DFT results

When Fm-3m BaF2(111) with a Pm-3m PrHg(100) overlayer, coincidence cell 3 is calculated with r2SCAN+rVV10 (remark: this method failed a lab check: work of separation), the work of separation is 0.764 J/m².

When Pnma Ni2Ge(001) with a P63/mmc La(0001) overlayer is calculated with r2SCAN+rVV10, the work of separation is 3.52 J/m², the shortest nearest-neighbour distance across the interface is 2.57 angstrom and the contact potential difference Φ(La) − Φ(Ni2Ge) is -1.56 eV.

When Fm-3m CoSi2(111) with a R-3m HgIn(01-12) overlayer is calculated with r2SCAN+rVV10, the work of separation is 1.59 J/m², the shortest nearest-neighbour distance across the interface is 2.59 angstrom and the contact potential difference Φ(HgIn) − Φ(CoSi2) is -1.18 eV.

We ran r2SCAN+rVV10 with HSE06 band edges on P6/mmm YB2(10-11) on I4/mmm Na2HgO2(001), fit 2 (remark: this method failed a lab check: a barrier's change between two metals on one substrate) and found that its barrier height Φ_Bn is 0.577 eV and its barrier height Φ_Bp is 2.21 eV.